DFT results

| Crystal | Space group | Method | Result |
|---|---|---|---|
| Hf3Mn2Pd | P4/mmm | PBEsol | c$_{33}$ 288.5 GPa; c$_{44}$ 46.81 GPa; Hill-averaged Poisson ratio 0.333; isotropic aggregate V$_P$ 4.496 km/s; polycrystalline transverse sound velocity 2.250 km/s; Θ$_D$ (elastic) 298.5 K |
| V$_2$IrC | No. 194 | PBEsol | c$_{33}$ 588.9 GPa; c$_{44}$ 146.3 GPa; Hill-averaged Poisson ratio 0.264; isotropic aggregate V$_P$ 6.769 km/s; polycrystalline transverse sound velocity 3.834 km/s; Θ$_D$ (elastic) 567.4 K |
| Al$_2$SnTe | No. 122 | PBEsol | c$_{33}$ 67.84 GPa; c$_{44}$ 29.27 GPa; maximum zone-centre phonon frequency ω$_{max}$ of the modelled cell 333.7 1/cm; Hill-averaged Poisson ratio 0.282; isotropic aggregate V$_P$ 4.289 km/s; polycrystalline transverse sound velocity 2.361 km/s |
| ZrMo$_2$SiC$_4$ | No. 156 | PBEsol | c$_{33}$ 308.7 GPa; c$_{44}$ 64.16 GPa; Hill-averaged Poisson ratio 0.339; isotropic aggregate V$_P$ 7.159 km/s; polycrystalline transverse sound velocity 3.537 km/s; Θ$_D$ (elastic) 507.2 K |
| YScCu2O4 | P-3m1 | PBEsol | c$_{33}$ 331.8 GPa; c$_{44}$ 15.64 GPa; Hill-averaged Poisson ratio 0.371; isotropic aggregate V$_P$ 6.187 km/s; polycrystalline transverse sound velocity 2.800 km/s; Θ$_D$ (elastic) 391.6 K |
| Ti$_4$IrRh | No. 123 | PBEsol | c$_{33}$ 264.2 GPa; c$_{44}$ 115.3 GPa; Hill-averaged Poisson ratio 0.276; isotropic aggregate V$_P$ 5.926 km/s; polycrystalline transverse sound velocity 3.295 km/s; Θ$_D$ (elastic) 444.3 K |
| Mg$_2$Rh$_2$Al | No. 127 | PBEsol | c$_{33}$ 150.9 GPa; c$_{44}$ 47.46 GPa; Hill-averaged Poisson ratio 0.301; isotropic aggregate V$_P$ 5.660 km/s; polycrystalline transverse sound velocity 3.019 km/s; Θ$_D$ (elastic) 396.4 K |
| YCo$_2$BGe | No. 107 | PBEsol | c$_{33}$ 158.1 GPa; c$_{44}$ 123.1 GPa; Hill-averaged Poisson ratio 0.222; isotropic aggregate V$_P$ 6.126 km/s; polycrystalline transverse sound velocity 3.662 km/s; Θ$_D$ (elastic) 512.1 K |
| VIrGa | No. 189 | PBEsol | c$_{33}$ 405.5 GPa; c$_{44}$ 83.65 GPa; Hill-averaged Poisson ratio 0.312; isotropic aggregate V$_P$ 5.415 km/s; polycrystalline transverse sound velocity 2.829 km/s; Θ$_D$ (elastic) 393.1 K |
| Cs$_5$AuP$_2$ | No. 166 | PBEsol | c$_{33}$ 45.14 GPa; c$_{44}$ 4.32 GPa; maximum zone-centre phonon frequency ω$_{max}$ of the modelled cell 296.0 1/cm; Hill-averaged Poisson ratio 0.329; isotropic aggregate V$_P$ 2.325 km/s; polycrystalline transverse sound velocity 1.174 km/s |
| SnC$_5$Si$_2$ | No. 82 | GFN1-xTB (tight binding) | c$_{33}$ 395.7 GPa; c$_{44}$ 183.5 GPa; maximum zone-centre phonon frequency ω$_{max}$ of the modelled cell 950.1 1/cm; Hill-averaged Poisson ratio 0.245; empirical Vickers hardness estimate 22.45 GPa; isotropic aggregate V$_P$ 9.517 km/s |
| rhombohedral RhAg2Cl6 | R-3 | rVV10 | c$_{33}$ 28.84 GPa; c$_{44}$ 6.50 GPa; Hill-averaged Poisson ratio 0.369 |
| Ta4Pt5Zn | P4/mmm | PBEsol | c$_{33}$ 396.1 GPa; c$_{44}$ 146.5 GPa; Hill-averaged Poisson ratio 0.290; isotropic aggregate V$_P$ 4.687 km/s; polycrystalline transverse sound velocity 2.548 km/s; Θ$_D$ (elastic) 339.2 K |
| Ti$_3$Ir$_2$Pt | No. 123 | PBEsol | c$_{33}$ 361.1 GPa; c$_{44}$ 87.10 GPa; Hill-averaged Poisson ratio 0.338; isotropic aggregate V$_P$ 5.080 km/s; polycrystalline transverse sound velocity 2.513 km/s; Θ$_D$ (elastic) 342.3 K |
| ZrNbSn | No. 139 | PBEsol | c$_{33}$ 241.2 GPa; c$_{44}$ 45.84 GPa; Hill-averaged Poisson ratio 0.351 |
| BaMgPt$_2$Al | No. 119 | PBEsol | c$_{33}$ 123.8 GPa; c$_{44}$ 31.40 GPa; Hill-averaged Poisson ratio 0.355; isotropic aggregate V$_P$ 3.622 km/s; polycrystalline transverse sound velocity 1.717 km/s; Θ$_D$ (elastic) 207.8 K |
| Ta6CrRu | I4/mmm | PBEsol | c$_{33}$ 337.5 GPa; c$_{44}$ 95.47 GPa; Hill-averaged Poisson ratio 0.324; isotropic aggregate V$_P$ 4.747 km/s; polycrystalline transverse sound velocity 2.422 km/s; Θ$_D$ (elastic) 318.9 K |
| Hf$_2$NiSi$_2$ | No. 127 | HSE06 | c$_{33}$ 278.1 GPa; c$_{44}$ 140.2 GPa; maximum zone-centre phonon frequency ω$_{max}$ of the modelled cell 457.5 1/cm; Hill-averaged Poisson ratio 0.245; isotropic aggregate V$_P$ 5.514 km/s; polycrystalline transverse sound velocity 3.203 km/s |
| NbRuN | No. 129 | HSE06 | c$_{33}$ 505.9 GPa; c$_{44}$ 150.8 GPa; Hill-averaged Poisson ratio 0.260; isotropic aggregate V$_P$ 7.542 km/s; polycrystalline transverse sound velocity 4.294 km/s; Θ$_D$ (elastic) 625.0 K |
| AgAlSiTe$_4$ | No. 82 | PBEsol | c$_{33}$ 50.92 GPa; c$_{44}$ 26.40 GPa; Hill-averaged Poisson ratio 0.261; isotropic aggregate V$_P$ 3.321 km/s; polycrystalline transverse sound velocity 1.887 km/s; Θ$_D$ (elastic) 202.0 K |
| Pt$_2$NiAgAl$_6$ | No. 156 | PBEsol | c$_{33}$ 269.2 GPa; c$_{44}$ 77.54 GPa; Hill-averaged Poisson ratio 0.272; isotropic aggregate V$_P$ 5.628 km/s; polycrystalline transverse sound velocity 3.150 km/s; Θ$_D$ (elastic) 417.7 K |
| VRuAg2 | P4/nmm | PBEsol | c$_{33}$ 181.4 GPa; c$_{44}$ 74.20 GPa; Hill-averaged Poisson ratio 0.318; isotropic aggregate V$_P$ 4.902 km/s; polycrystalline transverse sound velocity 2.531 km/s; Θ$_D$ (elastic) 341.9 K |
| CoNiW$_2$P$_4$ | No. 164 | PBEsol | c$_{33}$ 427.3 GPa; c$_{44}$ 172.9 GPa; Hill-averaged Poisson ratio 0.259; isotropic aggregate V$_P$ 6.464 km/s; polycrystalline transverse sound velocity 3.686 km/s; Θ$_D$ (elastic) 518.5 K |
| BaRhPtIn$_2$ | No. 129 | PBEsol | c$_{33}$ 121.5 GPa; c$_{44}$ 13.11 GPa; Hill-averaged Poisson ratio 0.402; isotropic aggregate V$_P$ 3.411 km/s; polycrystalline transverse sound velocity 1.383 km/s; Θ$_D$ (elastic) 163.1 K |